Computed values

Bi on Ru's site in amorphous Ru70Ta30, mean over sites; RPBE on r2SCAN geometries (remark: the same calculation in r2SCAN missed its lab check; a learned potential made the glass; only 1 site gave a value; sites were chosen for an easy hop of the host's atom); vacancy-hop activation energy relative to Ru self-diffusion (migration barrier difference minus binding energy): -1.07 eV
Si at an Ru site in a-Ru72B28, sample mean, one value per site; DFT (r2SCAN) (remark: this method missed its lab check; a learned potential made the glass; some hops end in hardly any well; other atoms move most in some hops; some hops differ from the host atom's; sites were chosen for an easy hop of the host's atom); vacancy-hop activation energy relative to Ru self-diffusion (migration barrier difference minus binding energy): -0.05 eV